formula; symmetry; theory; result
AuGa2Li2Mg2Pd; P-4m2; r2SCAN meta-GGA; "mean Bader atomic volume of lithium 3.5 Å3; mean Bader atomic volume of magnesium 6.2 Å3; mean Bader atomic volume of palladium 29.1 Å3; mean Bader atomic volume of gold 32.9 Å3; mean Bader atomic volume of gallium 21.2 Å3"
Mo5Nb6Pd; Immm; r2SCAN meta-GGA; "mean Bader atomic volume of niobium 14.9 Å3; mean Bader atomic volume of molybdenum 18.2 Å3; mean Bader atomic volume of palladium 19.4 Å3"
Ge3KO9Ta; P-6c2; r2SCAN meta-GGA; "mean Bader atomic volume of potassium 22.1 Å3; mean Bader atomic volume of germanium 7.9 Å3; mean Bader atomic volume of tantalum 8.9 Å3; mean Bader atomic volume of oxygen 16.9 Å3"
Al4AuGe2Sc; R-3m; r2SCAN meta-GGA; "mean Bader atomic volume of scandium 12.5 Å3; mean Bader atomic volume of gold 38.9 Å3; mean Bader atomic volume of aluminum 7.9 Å3; mean Bader atomic volume of germanium 33.9 Å3"